ordered Hf0.5Ti0.5GeSi (space group F222); MACE-MPA-0 (machine-learned potential); shear modulus (Hill average): 89.10 GPa; Young's modulus (Hill average): 221.8 GPa
Ag2In5 (space group C2/m); DFT (r2SCAN); density of states within about 0.4 eV of the Fermi level: 0.401 states/eV per atom